| Crystal | Symmetry | Theory | Fröhlich coupling α of the more strongly coupled carrier |
|---|---|---|---|
| magnesium imide | P4/nmm, no. 129 | PBEsol's bands and phonons, by Fröhlich's formula | 1.9 |